{"compound": "Sr2Au2Bi", "space_group": "Cmmm", "method": "hybrid DFT (HSE06)", "density of states within about 0.2 eV of the Fermi level [states/eV per atom]": 0.225}
{"compound": "Ca6Sn2O(111) surface", "space_group": "Fm-3m", "system": "22.5 Å film", "method": "PBEsol+D3(BJ)", "work function [eV]": 3.31}
{"compound": "cobalt diselenide (CoSe2)", "system": "(100)-oriented film, about 9 Å thick, with S for the outermost Se", "method": "DFT (LDA)", "work function [eV]": 5.23}
{"compound": "V2Pd", "space_group": "P4/nmm", "system": "neutral N interstitial, 24-atom cell", "method": "vdW-DF-cx", "density of states within about 0.4 eV of the Fermi level [states/eV per atom]": 0.855}
{"compound": "silicon (Si)", "system": "(311) surface, 9.8 Å film, hydrogen-capped", "method": "hybrid DFT (HSE06)", "ionization energy [eV]": 5.38}
{"compound": "RbK2Ag3C6", "space_group": "C2/m", "method": "MACE-MPA-0 (machine-learned potential)", "volume [Å³/atom]": 25.7}
{"compound": "Pd4Cu5(010) surface", "space_group": "Immm", "system": "8.0 Å film", "method": "DFT (LDA)", "density of states within about 0.2 eV of the Fermi level [states/eV per atom]": 0.675}
{"compound": "orthorhombic BeSiN2", "space_group": "Pna21", "system": "(100) surface, 7.5 Å film", "method": "BEEF-vdW", "electron affinity [eV]": 3.47}
{"compound": "YSc3In2N6", "space_group": "P-3m1", "system": "neutral N vacancy defect (next to 3 In and 3 Y), 36-atom cell", "method": "hybrid DFT (HSE06)", "calculated widest gap near the Fermi level [eV]": 1.277, "calculated gap between filled and empty levels [eV]": 0.000}
{"compound": "Sc2BiSbTe6", "space_group": "Cm", "method": "r²SCAN+D3(BJ)", "volume [Å³/atom]": 32.3}
{"compound": "CaSn3Se4", "space_group": "Pm-3m", "method": "PET-MAD-S 1.6 (machine-learned potential)", "bulk modulus [GPa]": 51}
{"compound": "Hf2CoSi2", "space_group": "C2/m", "method": "DFT-PBEsol", "density of states within about 0.4 eV of the Fermi level [states/eV per atom]": 0.594}